Computed values

Task: estimate the TASK on r2SCAN+rVV10 geometries result for a Pca2_1 Hf0.5Zr0.5O2(111) ferroelectric capacitor with Ir(111) electrodes under short-circuit boundary conditions (6 cation planes thick, ordered alloy, fcc Ir strained to fit the film, abrupt single-domain model, polarization counted from cubic fluorite, with 1/2 O added and 1/2 H added for each outermost cation at its top interface) (remark: not checked against measurements).
Answer: polarisation-induced change in mean electron barrier Δφn (both interfaces, up state minus down state) 0.14 eV

Q: What does PBEsol on r2SCAN+rVV10 geometries give for the Mo(110)/w-Al0.67Sc0.33N(0001)/Mo(110) capacitor in short circuit (8 cation planes thick, ordered alloy with zigzag chains of the rarer cation, bcc Mo strained to fit the film, abrupt single-domain model, with Sc in place of all the outermost cations at its top interface) (remark: not checked against measurements; carriers spilled into the film in r2SCAN+rVV10, so barriers and fields reflect a pinned band edge, not the interface)?
A: The polarisation-induced change in mean electron barrier Δφn (both interfaces, up state minus down state) is 0.90 eV.

Q: What does PBEsol on r2SCAN+rVV10 geometries give for the TiN/AlN/TiN stack in short circuit ((0001)-oriented wurtzite film, Ti-terminated (111) electrodes) (8 cation planes thick, rock-salt TiN strained to fit the film, abrupt single-domain model, with 1 N added for each outermost cation at its top interface) (remark: not checked against measurements; an electrode reconstructed)?
A: The polarisation-induced change in mean electron barrier Δφn (both interfaces, up state minus down state) is -0.50 eV and the net energy change on reversing the polarization from down to up is -4.40 J m-2.

Task: estimate the RPBE on r2SCAN+rVV10 geometries result for a shorted capacitor of tetragonal (P4mm) PbTiO3 (001) between Rh(001) electrodes (16 cation planes thick, ending in TiO2 below and PbO above, fcc Rh strained to fit the film, abrupt single-domain model) (remark: not checked against measurements; carriers spilled into the film in r2SCAN+rVV10, so barriers and fields reflect a pinned band edge, not the interface).
Answer: polarisation-induced change in mean electron barrier Δφn (both interfaces, up state minus down state) 0.55 eV

Task: estimate the LDA on r2SCAN+rVV10 geometries result for a shorted capacitor of polar (Pca21) HfO2 (001) between Mo(110) electrodes (8 cation planes thick, bcc Mo strained to fit the film, abrupt single-domain model, polarization counted from cubic fluorite, with 1/2 O removed for each outermost cation at its top interface) (remark: not checked against measurements).
Answer: polarisation-induced change in mean electron barrier Δφn (both interfaces, up state minus down state) -0.65 eV and net energy change on reversing the polarization from down to up 0.21 J m-2

Q: What does RPBE on r2SCAN+rVV10 geometries give for a ferroelectric Pca2_1 ZrO2(001) film sandwiched between Ti-terminated TiN(111) electrodes under short-circuit conditions (8 cation planes thick, rock-salt TiN strained to fit the film, abrupt single-domain model, polarization counted from cubic fluorite, with 1/2 H added for each outermost cation at its top interface) (remark: not checked against measurements; a band edge is near the Fermi level in r2SCAN+rVV10, so carriers may spill into the film; electrons in the film probably pin an interface's barrier)?
A: The polarisation-induced change in mean electron barrier Δφn (both interfaces, up state minus down state) is 0.25 eV.

Task: estimate the LDA on r2SCAN+rVV10 geometries result for the short-circuited CoSi2/o-Hf0.5Zr0.5O2/CoSi2 heterostructure (polar Pca2_1 phase, Si-terminated electrodes, all layers (001)-oriented) (8 cation planes thick, ordered alloy, fluorite-type CoSi2 strained to fit the film, abrupt single-domain model, polarization counted from cubic fluorite, with 1/2 F added for each outermost cation at its top interface) (remark: not checked against measurements; the electrode is strained by up to 5.1%; an electrode reconstructed).
Answer: polarisation-induced change in mean electron barrier Δφn (both interfaces, up state minus down state) -0.02 eV and net energy change on reversing the polarization from down to up 0.47 J m-2

Task: estimate the r2SCAN+rVV10 result for a ferroelectric Pca2_1 Hf0.5Zr0.5O2(001) film sandwiched between N-terminated TiN(111) electrodes under short-circuit conditions (8 cation planes thick, ordered alloy, rock-salt TiN strained to fit the film, abrupt single-domain model, polarization counted from cubic fluorite, with 1/2 H added for each outermost cation at its top interface) (remark: not checked against measurements; an electrode reconstructed).
Answer: polarisation-induced change in mean electron barrier Δφn (both interfaces, up state minus down state) 0.12 eV, net energy change on reversing the polarization from down to up 0.42 J m-2 and top-electrode voltage at which both polarization states are equally stable (to first order) -0.27 V

Q: What does RPBE on r2SCAN+rVV10 geometries give for a shorted capacitor of wurtzite Al0.67Sc0.33N (0001) between Pt(111) electrodes (8 cation planes thick, ordered alloy with zigzag chains of the rarer cation, fcc Pt strained to fit the film, single domain, with 1/3 O added for each outermost cation at its top interface) (remark: not checked against measurements; an interface reacted)?
A: The polarisation-induced change in mean electron barrier Δφn (both interfaces, up state minus down state) is -0.55 eV and the net energy change on reversing the polarization from down to up is 0.19 J m-2.

Q: What does r2SCAN+rVV10 give for the TiN/Al0.67Sc0.33N/TiN stack in short circuit ((0001)-oriented wurtzite film, Ti-terminated (111) electrodes) (8 cation planes thick, ordered alloy with zigzag chains of the rarer cation, rock-salt TiN strained to fit the film, single domain, with Si in place of all the outermost cations at its top interface) (remark: not checked against measurements; the electrode is strained by up to 5.6%; an interface reacted; carriers spilled into the film in r2SCAN+rVV10, so barriers and fields reflect a pinned band edge, not the interface)?
A: The polarisation-induced change in mean electron barrier Δφn (both interfaces, up state minus down state) is 0.55 eV and the top-electrode voltage at which both polarization states are equally stable (to first order) is 0.47 V.

Task: estimate the TASK on r2SCAN+rVV10 geometries result for a shorted capacitor of polar (Pca21) ZrO2 (001) on Ti-ended TiN(111) and under Mo(110) (8 cation planes thick, rock-salt TiN and bcc Mo strained to fit the film, abrupt single-domain model, polarization counted from cubic fluorite) (remark: not checked against measurements; a band edge is near the Fermi level in r2SCAN+rVV10, so carriers may spill into the film; electrons in the film probably pin an interface's barrier).
Answer: polarisation-induced change in mean electron barrier Δφn (both interfaces, up state minus down state) 0.52 eV